Computed values

formula	case	theory	remark	result
amorphous SiO2 with a methylated surface, used as a model of SiOCH, having 2.8 Si-CH3 and 1.4 OH per square nanometer	reaction WF6 → WF5* + F* (opening one of the surface's Si-O bonds), 1.45 nm² supercell	r2SCAN+rVV10	one patch of a glass that a learned potential made; the slab may have a lower form	Bader charge of the reacting Si atom at the transition state 3.36 e; Bader charge of the reacting O atom at the transition state -1.34 e; Bader charge of the reacting W atom at the transition state 3.43 e; Bader charge of the reacting F atom at the transition state -0.86 e
β-Si3N4(0001) with 6.0 × 10¹⁴ NH2/cm² and 6.0 × 10¹⁴ NH/cm²	etch step (*N)2(*NH)Si(CH3) + HF(g) → (*N)2SiF(CH3)···*NH2 (HF adding across the Si-N back bond (to *NH)), 1.50 nm² surface cell	r2SCAN+rVV10	charges from the smooth valence density	Bader charge of the reacting Si atom at the transition state 3.00 e; Bader charge of the reacting N atom at the transition state -1.85 e; Bader charge of the reacting F atom at the transition state -0.84 e; Bader charge of the reacting H atom at the transition state 0.54 e